Computed values

Formula & Space group & Theory & Colour CIELAB (L*) & Colour CIELAB (a*) & Colour CIELAB (b*) & Colour CIELAB (C*) \\
\hline
ScZrFeNi & F-43m & r2SCAN meta-GGA & 76 & -1 & 7 & 7 \\
Y4Pt3Cu & Pmm2, No. 25 & r2SCAN meta-GGA & 72 & 2 & -3 & 3 \\
MgAg5Zn6 & Immm, No. 71 & r2SCAN meta-GGA & 88 & 2 & 0.00 & 2 \\
Ba2AuZn6Ga & C2/m & r2SCAN meta-GGA & 81 & 2 & -1 & 2 \\
Sc3TiAs4 & Cmmm, No. 65 & r2SCAN meta-GGA & 71 & -1 & 0.00 & 1 \\
Sr2Pd2Pb & C2/c, No. 15 & r2SCAN meta-GGA & 77 & -1 & 7 & 7 \\
Y8RhGe3Te4 & R-3m, No. 166 & r²SCAN+rVV10 & 67 & 5 & 0.00 & 5 \\
ZrPd3 & P63/mmc, No. 194 & r2SCAN meta-GGA & 81 & -8 & 1 & 8 \\
V4Mn3Ga & Pmmm & r2SCAN meta-GGA & 75 & 1 & -2 & 2 \\
Ca3LaAu2 & Pmc21, No. 26 & r2SCAN meta-GGA & 83 & 0.00 & 3 & 3 \\
ZnInGa5 & P4/mmm, No. 123 & r2SCAN meta-GGA & 95 & 0.00 & 1 & 1 \\
Zr5SbAs2 & I4/mcm, No. 140 & r2SCAN meta-GGA & 75 & 3 & 5 & 6 \\
Mg3Ni2Ag & P4/mmm, No. 123 & r2SCAN meta-GGA & 80 & 5 & -4 & 6 \\
CoPd6Au & P4/mmm, No. 123 & r2SCAN meta-GGA & 86 & 0.00 & 3 & 3 \\
Mg2NiCu4Zn & P4/mmm & r2SCAN meta-GGA & 87 & -1 & 13 & 13 \\
V5Ru6Pt & Immm, No. 71 & r2SCAN meta-GGA & 84 & 1 & -2 & 2 \\
ScMg3Rh4 & R-3m & r2SCAN meta-GGA & 78 & -1 & 4 & 4 \\
Bi6SbO12 & R-3, No. 148 & r2SCAN meta-GGA & 48 & 1 & -5 & 5 \\
CaMn7O12 & Im-3, No. 204 & r²SCAN+U & 44 & -1 & -2 & 2 \\
Zr4TiBi & C2/c & r2SCAN meta-GGA & 79 & 0.00 & 4 & 4 \\
cubic LuH2 & - & r2SCAN meta-GGA & 44 & -13 & -28 & 30 \\
AgGa2Se4 & P-42m, No. 111 & r²SCAN+rVV10 & 46 & 0.00 & -8 & 8 \\
La6ZnSi2 & Immm, No. 71 & r2SCAN meta-GGA & 81 & -2 & 4 & 5 \\
MgRhBi2 & P-3m1, No. 164 & r2SCAN meta-GGA & 83 & 1 & 7 & 7 \\
La2Pd3Al4Sn & P-4m2, No. 115 & r2SCAN meta-GGA & 79 & -3 & 3 & 4 \\
Ru3Pt5 & P4/mmm, No. 123 & r2SCAN meta-GGA & 89 & 0.00 & 1 & 1 \\
CaIn3Bi2 & C2/c, No. 15 & r²SCAN+rVV10 & 89 & 0.00 & 2 & 2 \\
Ag8Ga2Al & C2/m, No. 12 & r2SCAN meta-GGA & 89 & 0.00 & 5 & 5 \\
Pd6Cu2Si & P42/mnm, No. 136 & r2SCAN meta-GGA & 82 & 0.00 & 5 & 5 \\
Rh2As & Pnma & r2SCAN meta-GGA & 77 & 2 & 1 & 2 \\
Ca3Ag4Ga2 & C2/m, No. 12 & r2SCAN meta-GGA & 86 & -2 & -2 & 3 \\
Zr6AlSn & P-6m2, No. 187 & r2SCAN meta-GGA & 79 & 0.00 & 0.00 & 0.00 \\